6-atom Pd cluster adsorbed on Si(111) whose top Si atoms each carry one CH3 by r2SCAN+rVV10 (remark: this method missed its lab check; reactions weren't searched for, so a lower one may exist) -> energy difference E(surface bonds broken) − E(lowest intact form) -0.97 eV